Calculated properties

crystal, symmetry, system, theory, remark, result
Ti7HfN4, Imm2, "+1.5% shear, axes [010] and [001]", PET-OMAD-S (machine-learned potential), -, strain energy per atom -4.079 meV/atom; τ -0.022 GPa
TaTiO4, Pnc2, -, DFT-PBE, -, mean density of states in a window of roughly ±0.4 eV centred on EF 0.490 states/eV per atom; spin polarization ratio near the Fermi energy 68.96 %; largest atomic spin magnetic moment 0.676 μB
Fe6PtNi, P4/mmm, -2.25% biaxial strain in the (110) plane, EAM (force field), doubtful: it relaxed to a cell whose proportions differ from the given one's by over 8%, "strain energy per atom 6.628 meV/atom; average in-plane normal stress (+ tensile, − compressive) -3.957 GPa"
Hf2TiNb2N5, R3m, -, DFT-PBEsol, -, volume 10.6 A^3/atom
W3VS2Se6, Pm, -, PBE+D3(BJ), -, calculated energy gap 0.00 eV
HgAgNaTe2, P-4m2, -, PET-OMAD-S (machine-learned potential), -, lowest ω_opt(Γ) (< 0 if imaginary) 31.71 cm-1
KBiO2, P4mm, on the lattice of AgBiO2, vdW-DF-cx, -, calculated minimum direct energy gap 1.308 eV
Heusler Ni2MnGe, Fm-3m, under 7.5 GPa, DFT-PBE, -, volume 11.7 A^3/atom
Ga2In4PAs5, C2, -, DFT-PBEsol, -, E_form -0.22 eV atom⁻¹
Nb5Hf2N7, C2/m, -, DFT-r2SCAN, -, mean density of states in a window of roughly ±0.4 eV centred on EF 0.366 states/eV per atom
Zr2S3Se, -, two-dimensional structure, PBE+SOC, -, EA 5.27 eV
Co3Ir, P-6m2, -, DFT-PBE, -, ρ 12.64 g cm⁻³; mean nearest-neighbour distance 2.503 Å; unit cell dimension a 2.614 Å; length of lattice vector c 8.187 Å; mean distance between the iridium site and the 12 closest atoms 2.618 Å
NbZrHf2O8, Pmm2, uniaxial [100] strain of +2%, DFT-PBE, doubtful, mean density of states in a window of roughly ±0.4 eV centred on EF 0.257 states/eV per atom
Al9CuAgIr, P4mm, +1.5% equibiaxial strain in (001), DFT-PBEsol, -, out-of-plane strain ε⊥ for the (001) orientation -1.347 %
Al6SiGe, P-6m2, -, PBE+D3(BJ), -, calculated energy gap 0.00 eV
Pb2In3Se2, R-3m, -, PW91, doubtful: it includes the strain energy of another functional's geometry, E_form -0.01 eV atom⁻¹